{"compound": "Si(100) (clean, p(2×2), buckled dimers)", "system": "etch step PF3(g) → F (on 1 Si) + PF2 (on 1 Si) (PF3 breaking its P-F bond), 1.18 nm² cell", "method": "RPBE//r²SCAN+rVV10", "remark": "not checked against measurements; a higher saddle may lie on the way", "activation barrier relative to the adsorbed reactants [eV]": 0.59, "barrier height relative to the separated reactants [eV]": 0.35, "activation energy of the reverse reaction [eV]": 1.61}
{"compound": "a-SiO₂ surface, OH coverage 4.1 nm⁻²", "system": "reaction O-H* + O-Si(SiCl3)Cl2* → (O)2Si(SiCl3)Cl* + HCl (later ligand exchange; following O-H* + Si2Cl6 → O-Si(SiCl3)Cl2* + HCl; the grafted Si is bonded to one O of the surface; SiCl3 = trichlorosilyl), 1.45 nm² cell", "method": "r²SCAN+rVV10", "remark": "this method missed its lab check on barriers; may be largely strain; one patch of a glass that a learned potential made", "activation energy [eV]": 1.64, "reverse barrier from the adsorbed products [eV]": 0.89}
{"compound": "β-Si3N4(0001) with 6.0 F and 6.0 NH per nm²", "system": "etch step (*N)2(*NH)SiF + CHF3(g) → (*N)2SiF2···*NH(CHF2) (CHF3 adding across the Si-N back bond (to *NH)), 1.50 nm² cell", "method": "HSE06-D3(BJ)//r²SCAN+rVV10 with a CCSD(T) cluster correction", "remark": "r2SCAN+rVV10 missed its lab check on barriers", "activation barrier relative to the adsorbed reactants [eV]": 4.03, "barrier height relative to the separated reactants [eV]": 3.80, "activation energy of the reverse reaction [eV]": 0.77, "overall forward barrier (maximum energy rise between any two states in reaction order) [eV]": 4.03}